DFT results

rev-vdW-DF2 run on reaction Hf(NH3)CpCl* → HfCpCl* + NH3* on Hf/N-terminated HfN(100) finished: Hf-N bond length in the transition state (breaking bond) = 2.51 Å, rigid-slab imaginary frequency at the first-order saddle point, given as a positive number = 72 cm-1, net Bader charge of the adsorbate at the transition state = -0.19 e, ZPE(TS) − ZPE(reactant state) = -0.04 eV